Calculated properties

r2SCAN meta-GGA run on Ru self-diffusion along the coincidence interface of Ru(0001) with N-terminated WC-type TaN(0001), domain-matched at 16:13 surface unit cells, 13.9° twist, TaN carrying strains of 2.2% and 2.2% (remark: this method missed its lab check; an idealized interface) finished: activation energy for Ru vacancy migration along [2-1-10] = 1.88 eV, activation energy for Ru vacancy migration along [01-10] = 1.88 eV, ruthenium self-interstitial migration barrier, [2-1-10] direction = 1.13 eV, ruthenium self-interstitial migration barrier, [01-10] direction = 1.13 eV